r²SCAN predicts that monoclinic hafnium(IV) oxide (remark: doubtful: it includes the strain energy of another functional's geometry) has an energy relative to the Pca21 structure of -20.63 meV/atom.
PBE+D3(BJ) gives tetragonal ZrSe$_2$ (zirconium(IV) selenide) (space group P4$_2$/nmc) an energy relative to the Pca21 structure of 144.3 meV/atom.
PBEsol predicts that rutile-type zirconium(IV) oxide has an energy relative to the Pca21 structure of 58.63 meV/atom.